Q: What does rev-vdW-DF2//r2SCAN+rVV10 give for the reaction O-VO(OiPr)2* + H2O → O-VO(OH)(OiPr)* + iPrOH (co-reactant's ligand exchange; following O-H* + VO(OiPr)3 → O-VO(OiPr)2* + iPrOH; the grafted V is bonded to one O of the surface) on α-cristobalite SiO2(101) with 4.9 single Si-OH groups per nm² (in-plane supercell area 1.63 nm²) (remark: not checked against measurements; the reference surface relaxed to a lower form)?
A: The E_ads before reaction (negative = bound) is -0.66 eV, the net reaction energy including product desorption, from separated reactants to separated products is 0.33 eV, the ΔE_rxn from the separated reactants to the separated products, at the most favourable site found is 0.27 eV, the energy of reaction from isolated reactants to adsorbed products, before any product desorbs is -0.47 eV and the E_des of the gaseous product is 0.80 eV.

Task: estimate the HSE06-D3(BJ)//r2SCAN+rVV10 with a ωB97M-V cluster correction result for the etch step Br2(g) → Br (held as an anion, near the surface but with no covalent bond to it) + Br (on the site's own Si and its neighbour Si), with the surface's Si-Si (the named bond) parted (the first reaction of Br2 near the Si-Si chain bond of (*Si)(*SiH)SiBr2; once the site has reacted with 1 HBr) on slab of Si(110) whose top-layer atoms are each capped with one H (A_cell = 1.25 nm²) (remark: not checked against measurements).
Answer: adsorption energy E_ads before reaction (negative = exothermic) -0.32 eV and product energy minus the sum of the isolated reactant energies 0.07 eV